Calculations on the (10-10) surface of YRh2 (P6_3/mmc, hexagonal) with RPBE yield an adsorption energy of intact N2 (RPBE) of -0.91 eV. With HSE06, we obtain for CaGeO3 (R-3, rhombohedral) a calculated band gap of 5.8 eV. Calculations on Hf2TeO6 (P2_1, monoclinic) with r²SCAN yield a cell volume per atom of 13 Å³/atom. Calculations on MnScHf3N5 (Cm, monoclinic) with r²SCAN yield a formation energy of -1.8 eV atom⁻¹.